{"compound": "cubic AsP", "space_group": "P2₁3", "method": "r2SCAN", "shear modulus [GPa]": 20, "Young's modulus [GPa]": 52}
{"compound": "cubic O₇Ru₂Sr₂", "space_group": "Fd3̄m", "method": "r2SCAN", "shear modulus [GPa]": 87, "Young's modulus [GPa]": 221}
{"compound": "trigonal As₂Be₂Mg", "space_group": "P3̄m1", "method": "r2SCAN", "shear modulus [GPa]": 53, "Young's modulus [GPa]": 130}
{"compound": "CeYPaO6", "space_group": "Cmmm", "method": "r2SCAN", "shear modulus [GPa]": 87, "Young's modulus [GPa]": 228}